[r2SCAN+rVV10] In2S3 (Ia-3): calculated band gap = 1.2 eV [measured: In2S3 (β, I41/amd): band gap = 2.0 eV (direct)]
[DD-RSH-CAM with spin-orbit coupling] CuBe2GaSe4 (I-4): calculated band gap = 2.9 eV
[evGW0] Rb4V2O7 (C2/m): calculated band gap = 6.7 eV
[r2SCAN meta-GGA] Ta28O33 (P4/mmm): calculated band gap = 0.0 eV
[HSE06 hybrid DFT] Sr2AgReO6 (P21/c): calculated band gap = 2.4 eV
[HSE06 hybrid DFT] shandite Co3InSnS2: calculated band gap = 0.7 eV
[r2SCAN+rVV10] BaMg3(PO4)2(SO4) (P-3): calculated band gap = 6.3 eV
[HSE06 hybrid DFT] ordered Ge0.5Si0.5O2 (C2221): calculated band gap = 6.4 eV